Q: What does r2SCAN+SOC give for a neutral Ge vacancy in Y6Ge2Se3S in P-1 (36-atom cell)?
A: The DOS within ~0.4 eV of EF is 0.338 states/eV per atom.

Q: What does HSE give for Fe substituting for Co (site 2 of 4) in Sc3Co8Cu in Cm (1 in 24)?
A: The DOS within ~0.4 eV of EF is 0.305 states/eV per atom, the near-EF spin polarization is 5.66 %, the total magnetic moment per cell is 35.39 μ_B and the maximum spin magnetic moment on a single atom is 3.020 μ_B.

Q: What does PBEsol+SOC give for Ag(Ru) in YbRu2Ge2 in I4/mmm (1 out of 10)?
A: The DOS within ~0.4 eV of EF is 0.534 states/eV per atom.

Q: What does r²SCAN give for neutral Va(La) (12-fold site) in La5Pd2Au in I4/mcm (cell size N_atoms = 32)?
A: The DOS within ~0.4 eV of EF is 1.092 states/eV per atom.

Task: estimate the optB88-vdW result for Nb3Mo in Fm-3m.
Answer: DOS within ~0.4 eV of EF 1.099 states/eV per atom

Q: What does LDA give for S(B) (site 2 of 3) in HfFeB4 in Cmmm (1 out of 16)?
A: The DOS within ~0.4 eV of EF is 0.385 states/eV per atom.

Task: estimate the optB88-vdW result for I(Te) in AuSbTe2 in Cmmm (1 out of 16).
Answer: DOS within ~0.4 eV of EF 0.475 states/eV per atom

Task: estimate the HSE12s result for Ir substituting for Ru in Nb6MoRu in I4/mmm (1 in 4).
Answer: DOS within ~0.4 eV of EF 0.573 states/eV per atom

Task: estimate the GGA-PBEsol result for Sb(P) (site 2 of 2) in ZrP in R3m (1 out of 14).
Answer: DOS within ~0.4 eV of EF 0.329 states/eV per atom

Task: estimate the OFR2 result for TaNb2WS8 in R3m.
Answer: DOS within ~0.4 eV of EF 0.523 states/eV per atom

Q: What does AM05 give for O(B) in AlB2-type TaB2 (1 out of 16)?
A: The DOS within ~0.4 eV of EF is 0.267 states/eV per atom.

Q: What does r²SCAN give for Mn(Ru) in RuAgO4 in C2/c (1 out of 4)?
A: The DOS within ~0.4 eV of EF is 0.420 states/eV per atom.

Q: What does HSE give for Sr4MnRe3Si4 in I-42m (remark: not the ground state)?
A: The DOS within ~0.4 eV of EF is 0.388 states/eV per atom, the near-EF spin polarization is 16.16 % and the maximum spin magnetic moment on a single atom is 4.054 μ_B.

Q: What does LDA give for cubic Laves phase YCo2 in Fd-3m?
A: The DOS within ~0.4 eV of EF is 1.376 states/eV per atom, the near-EF spin polarization is -44.26 % and the maximum spin magnetic moment on a single atom is 0.930 μ_B.

Task: estimate the GGA-PBEsol result for neutral Mg(i) in Mg2Rh2Zn in P4/mbm (cell size N_atoms = 40).
Answer: DOS within ~0.4 eV of EF 0.399 states/eV per atom

Task: estimate the rMS-RPBEl result for neutral Va(In) in Sc10In3Sb3 in P-62m (cell size N_atoms = 32).
Answer: DOS within ~0.4 eV of EF 0.850 states/eV per atom